Simulation summary

[DFT (LDA)] P42/nmc tetragonal ZrO2, Y on 12.5% of cation sites, compensating O vacancies on 3.12% of O sites, clamped to the polar phase's (001) plane at 0% biaxial strain, in its own lowest orientation, one quasi-random Zr28Y4O62 cell (remark: not checked against measurements; the tetragonal cell is distorted, and is tetragonal only on average): shortest edge of the pseudocubic cell = 5.053 Å, middle edge of the pseudocubic cell = 5.056 Å, longest edge of the pseudocubic cell = 5.220 Å
[r2SCAN+rVV10] Al0.75Sc0.25N, layered hexagonal, buckling suppressed by constraint, cation-site dopants Zn (8.33%) and Ti (8.33%), stress-free, one quasi-random Al28Sc12Ti4Zn4N48 cell: volume per cation site = 21.76 Å³, c/a ratio = 1.259
[HSE06-D3(BJ)//r2SCAN+rVV10] a-Si2N2O slab carrying 1.7 NH2, 3.4 OH and 3.4 NH per nm² of surface, etch step (*N)(*O)2SiF + HF(g) + HF(g) → (*N)(*O)SiF2 + *OH + HF(g) (HF breaking the Si-O back bond, with a second HF as the proton's relay), at the Si that starts bonded to F at 1.59, O at 1.62, O at 1.62 and N at 1.70 Å, whose 1.62 Å bond breaks, 1.18 nm² cell (remark: not checked against measurements; its edge-sharing tetrahedra may be unusually reactive; one patch of a glass that a learned potential made; one site of one small amorphous model; the surface is metastable, as it has a lower form): reaction energy (from the separated reactants to the separated products) = -0.33 eV, reaction energy (from the separated reactants to the adsorbed products, before desorption) = -0.93 eV, desorption energy of the gaseous product = 0.60 eV
[r2SCAN+rVV10] α-cristobalite SiO2(101) surface with 4.9 single silanol groups per nm², band of the bend of OH bonded to Si (mixed with the Si-O stretch of OH bonded to Si; motion of the slab's own bonds; the 2nd highest in wavenumber of 3 such; one mode per cell) at the reacting site after the step Ta-O-H* + HfCl4 → Ta-O-HfCl3* + HCl (earlier: TaCl5 binds at O-H and loses Cl as HCl, then H2O replaces the grafted group's Cl with OH, releasing HCl (four times)), 1.6 nm² cell (remark: not checked against measurements; the product may have lower forms): infrared intensity (per cell, field normal to the surface) = 14 km/mol
[DFT-PBEsol] cubic aluminum (Fm-3m), Hf randomly substituted for Al, 2.9 per 100 lattice sites: typical distance from Hf to the nearest Hf = 4.48 Å, typical distance from Hf to the nearest Al = 2.84 Å, typical distance from Al to the nearest Al = 2.82 Å
[DFT-PBEsol] a single Ag adatom on Ta(110) under 1.5% of biaxial compression (remark: the same calculation in r2SCAN+rVV10 missed its lab check on metal adatoms): adsorption energy from the free atom (negative if bound) = -3.360 eV
[r2SCAN+rVV10 on r2SCAN geometries] TaN (Fm-3m), cleavage on the (111) plane, cut between atomic planes 1.27 Å apart, with Ta outermost on one side and N on the other (remark: not checked against measurements; in r2SCAN the structure is unstable, or nearly so, even before it's strained): peak traction (in rigid separation, estimated at r2SCAN's peak opening) = 44.6 GPa
[DFT (LDA)] antipolar orthorhombic (Pbca) ZrO2 with Mg on 3.12% of cation sites, compensating vacancies on 1.56% and uncompensated vacancies on 1.56% of O sites, stress-free, one quasi-random Zr31MgO62 cell (remark: not checked against measurements): shortest edge of the pseudocubic cell = 4.982 Å, middle edge of the pseudocubic cell = 5.033 Å, longest edge of the pseudocubic cell = 5.197 Å
[DFT-r2SCAN] gallium zinc oxide (amorphous, 5 Ga per 1 Zn), O atom (bonded to 3 Ga; 3.05 Å from the defect) at an O vacancy with one H 4.0 Å away (charge +1; as H on metal; the missing O was bonded to 3 Ga; the metals nearest to the vacant site are Ga at 1.7 Å, Ga at 2.1 Å, Ga at 2.4 Å, Ga at 3.0 Å and Ga at 3.4 Å) (remark: such values missed their lab check; a learned potential made the glass; includes a lasting rearrangement of the glass): quadrupole coupling C_Q of ¹⁷O = 6.38 MHz, field-gradient asymmetry η = 0.10
[HSE06 ΔSCF on r2SCAN+rVV10 geometries] Ge(100)-(2×1), with one OH and one H on each dimer, and every OH on the same side of the row, N atom (in C6H18N3Zr; bonded to 2 C and Zr; one of 3 alike) of the adsorbed product of the step O-H* + Zr(NMe2)4 → O-Zr(NMe2)3* + HNMe2, coverage 0.78 per nm² (remark: its lab check passed, but had no case like this; the product may have lower forms): core-level N 1s binding energy (from the vacuum level of the adsorbate-free surface, calibrated to one measured line) = 402.61 eV
[DD-PBE0 on HSE06 geometries] α-Al2O3 (R-3c), C on O's site next to Ga on Al's site, charge +1, spin 1/2, about C1 symmetry, nucleus: C with 1 O at 1.52 Å, 2 Al at 1.94 to 2.04 Å and 1 Ga at 2.01 Å, part of the defect and with the most spin (remark: this charge is never the stable one): isotropic ¹³C hyperfine coupling a = 66.6 MHz, axial ¹³C hyperfine coupling b (A∥ = a + 2b) = 69.2 MHz, net spin on the atom (in its Voronoi cell) = 0.675 electrons
[r2SCAN on HSE06 geometries] wurtzite zinc oxide (P6_3mc), nearest-neighbor Ag(Zn)–N(O) pair, charge +1, spin 1/2, about Cs symmetry, nucleus: Ag with 1 N at 2.12 Å, 2 O at 2.32 to 2.33 Å and 1 Zn at 2.71 Å, part of the defect, 2.12 Å from the atom with the most spin (remark: this charge is never the stable one; the ground state is unsure): net spin on the atom (in its Voronoi cell) = -0.004 electrons
[DFT-HSE06] wurtzite aluminum nitride, nearest-neighbor Li(Al)–Sc(Al) pair, charge 0, spin 1, about Cs symmetry, nucleus: N with 4 Al at 1.88 to 1.90 Å, 2.92 Å from the atom with the most spin, mean of 2 alike: isotropic ¹⁴N hyperfine coupling a = 1.34 MHz, axial ¹⁴N hyperfine coupling b (A∥ = a + 2b) = 1.14 MHz, quadrupole coupling eQVzz/h of ¹⁴N = 0.10 MHz, net spin on the atom (in its Voronoi cell) = 0.038 electrons, net s spin on the atom (in its PAW sphere) = 0.002 electrons, net p spin on the atom (in its PAW sphere) = 0.029 electrons
[G0W0 from r2SCAN + r2SCAN relaxation energies] Cu2O (Pn-3m), B on Cu's site (remark: spin-orbit coupling matters here, and is left out; not converged with the cell's size; not checked against measurements): transition level above valence band (+2/+1) = -0.05 eV
[HSE06 ΔSCF on r2SCAN+rVV10 geometries] amorphous HfO2 with a surface OH density of 6.7 nm⁻², C atom (in C8H25N4Zr; bonded to 3 H and N; one of 8 alike) of reacted Zr(NMe2)4 (turned into C8H25N4Zr (with H from the slab, on Hf and O)), coverage 0.84 per nm² (remark: not checked against measurements; one small patch, and a learned potential made the glass; other products may be lower): core-level C 1s binding-energy shift (relative to C bonded to 3 H and N in gaseous Zr(NMe2)4, a mean over 8 such atoms) = -0.46 eV
[HSE06+D3(BJ)] interstitial H near the interface of amorphous Al2O3 on SnO(001), 0.0 Å into the SnO from interface 1, bonded to 1 O at charge +1, bonded to 1 Sn at charge -1 (remark: one site in one model; shallow levels aren't counted; its depth differs with its charge): stable charge across the gap of SnO = 1 e
[r2SCAN+rVV10] cerium-doped Hf0.5Zr0.5O2 in the polar Pca2_1 phase, Ce on 6.25% of cation sites, clamped to the polar phase's (001) plane at +3% biaxial strain, in its own lowest orientation, one quasi-random Hf15Zr15Ce2O64 cell: volume per cation site = 35.24 Å³, mean in-plane stress (positive if tensile) = 8.8 GPa
[HSE06 (partly with r2SCAN force constants) + T-matrix and Boltzmann transport] rutile tin dioxide, Se(O), neutral, Se relaxed off the site, 1e20 defects/cm³, averaged over directions (remark: the same calculation in r2SCAN missed its lab check): lattice thermal conductivity at 300 K (with only the defect's mass change) = 42.7 W/(m K), lattice thermal conductivity at 300 K (with only the defect's force-constant change) = 34.2 W/(m K)
[DFT-r2SCAN] amorphous InGaZnO4 of low density (5.24 g/cm³), In atom (bonded to 5 O; 3.74 Å from the defect) at an O vacancy with one H 2.3 Å away (charge +1; as H on metal; the missing O was bonded to 1 In, 1 Ga and 1 Zn; the metals nearest to the vacant site are In at 2.1 Å, Zn at 2.4 Å, Ga at 3.3 Å, In at 3.5 Å and Zn at 3.7 Å) (remark: such values missed their lab check, which had only other elements; a learned potential made the glass; includes a lasting rearrangement of the glass): quadrupole coupling C_Q of ¹¹⁵In = 255 MHz, field-gradient asymmetry η = 0.19
[PBE0-D3(BJ) on r2SCAN+rVV10 geometries] a-La2O3, reaction La-O + H2 → La-H + H-O of one molecule with one La-O bond, mean over 2 typical bonds (remark: barely checked against measurements; a learned potential made the glass; probably about 0.2 eV too low, to judge by coupled cluster on molecules; the search is unsure in glasses with a metal; many such bonds gave no path; the molecule may have easier ways to react; at some sites the attacked bond doesn't fully break; the product is barely a minimum; at some sites it includes a lasting rearrangement of the glass): transition-state energy (relative to the free gas and the empty glass) = 0.76 eV
[DFT-r2SCAN] an O vacancy with added 2 F near the interface of SiO2 on Si(001) (model 3), 0.3 Å into the Si from interface 1 (remark: one site in one model; includes a wider rearrangement of the stack; not checked against measurements): binding energy (positive if bound) relative to 2 free F atoms (charge 0 before and after) = 10.08 eV, binding energy (positive if bound) relative to 2 free F atoms (Fermi level at the VBM of Si) = 10.08 eV, binding energy (positive if bound) relative to 2 free F atoms (Fermi level at mid-gap of Si) = 10.08 eV, binding energy (positive if bound) relative to 2 free F atoms (Fermi level at the CBM of Si) = 10.08 eV
[LC-ωPBE] a Si dangling bond (backed by two Si and one O) near the interface of HfO2/SiO2 on Si(001) (model 2), 0.5 Å into the Si from interface 1, the upper (001) face of Si against SiO2, total charge 0, reaction: Si• + HF → Si-F + H (remark: one path at one site in one model; the released atom ends up bonded, not free; an end point may not be fully relaxed; the reactants have a lower arrangement; not checked against measurements): energy of the initial state relative to the neutral dangling bond alone and HF in the gas = -0.16 eV
[RPBE//rev-vdW-DF2] decomposition of adsorbed Ru(CO)5 to adsorbed Ru(CO)4 and adsorbed CO on Ru(0001) with 10.1 preadsorbed O atoms per nm², 1.59 nm² cell: energy of the transition state relative to the gas-phase reactant = 0.11 eV, energy of the transition state less that on the clean surface, both relative to the gas = 2.35 eV
[DFT-HSE06] N vacancy with 2 H atoms added near the interface between Al2SiO5 and GaN(0001), 1.5 Å into the GaN from interface 1, the Ga face, (0001), of GaN against Al2SiO5 (remark: one site in one model): net spin moment (charge state +2) = 1 μB, largest Hirshfeld spin of one atom, on Ga (charge state +2) = 0.40 μB
[DFT-r2SCAN] amorphous In-Ga-Zn oxide (In:Ga:Zn = 5:1:3), O atom (bonded to 4 In; 3.19 Å from the defect) at an O vacancy (charge 0; the missing O was bonded to 2 In and 2 Zn; nearest metals Zn at 1.6 Å, Zn at 1.7 Å, In at 2.0 Å, In at 2.3 Å and Ga at 3.3 Å) (remark: such values missed their lab check; a learned potential made the glass; the structure isn't a minimum in HSE06): quadrupole coupling C_Q of ¹⁷O = 2.64 MHz, field-gradient asymmetry η = 0.76
[DFT-r2SCAN] hexagonal molybdenum phosphide (P-6m2), Cl(i) migration, on the way Cl takes a site of P and pushes that atom out, at the highest saddle for diffusion in three dimensions, Cl next to 3 P and 4 Mo, host P displaced off the lattice sites (remark: rough, from a coarse k-mesh): relaxation volume = 22.1 Å³
[LDA on r2SCAN+rVV10 geometries] a free-standing (100) film of 6 cation layers cut from polar orthorhombic (Pca21) HfO2, polar axis c, 1×2 cell, bare, doped with 2 Dy for Hf and 1 O vacancy per 51 Å² cell, dopants in the second cation layer (remark: not checked against measurements): solution energy (taking up bixbyite Dy2O3 and giving off monoclinic HfO2) = 0.205 eV per Dy, change on doping in the vacuum-level step (face near the dopants minus far face) = -0.07 eV
[r2SCAN molecular dynamics] Si(100)-(2×1) with one OH and one H on each dimer, all OH on the same side of the dimer row, recoil ejection of Si from the surface, kick along the outward normal to the Si atom, which has 4 Si-Si bonds to the surface and lies 3.26 Å below the highest atom, 1.18 nm² cell at 0 K (remark: this method missed its lab check on differences between elements' cohesive energies; it probably has to squeeze past another atom; a weaker kick sends it skimming sideways, and might free it in the end): threshold recoil energy = 13.5 eV, ratio of the threshold recoil energy to the frozen-atom removal energy = 1.50
[BEEF-vdW on rescaled rev-vdW-DF2 geometries] Ni_Sc in ScSi(010) (Sc termination, depth 4.8 Å), axes c < a < b (remark: the same calculation in rev-vdW-DF2 missed its lab check on pure metals): substitution energy (Ni taken from ferromagnetic solid Ni, Sc returned to solid Sc) = 2.19 eV
[RPBE on r2SCAN geometries] amorphous Cu50Zr50 with one Cu atom replaced by Sb, mean over sites (remark: the same calculation in r2SCAN missed its lab check; a learned potential made the glass; only 1 site gave a value; sites were chosen for an easy hop of the host's atom): activation energy of the vacancy hop relative to Cu's own (barrier difference less binding) = 0.00 eV
[DFT-r2SCAN] additional He atom in a-TiN, in one cell, at the most stable site, with nearby atoms Ti 2.08, N 2.34, N 2.36, Ti 2.40, Ti 2.53 Å away (remark: a learned potential made the glass): Bader charge of He = -0.08 e, rough partial volume of He = 2.5 Å³, largest displacement of a host atom (one of Ti) = 0.11 Å
[HSE06 on r2SCAN geometries] amorphous In-Ga oxide (In:Ga = 2:1), O atom (bonded to 2 In and 2 Ga; 3.00 Å from the defect) at an O vacancy holding one H (charge -1; as H on metal; the missing O was bonded to 2 In and 1 Ga; nearest metals Ga at 1.9 Å, In at 2.1 Å, In at 2.3 Å, In at 3.2 Å and Ga at 3.3 Å) (remark: such values missed their lab check; a learned potential made the glass; metals trap two of the electrons, and in HSE06 such forms are almost never as stable as charge +1; the sign means little, as η is near 1): quadrupole coupling C_Q of ¹⁷O = -4.66 MHz